First-principles data

Compound; Symmetry; System; Functional; Electron work function [eV]
(1 0 0)-oriented MgLaPd2Zn surface; #119; thickness t = 8.0 Å; r2SCAN; 3.59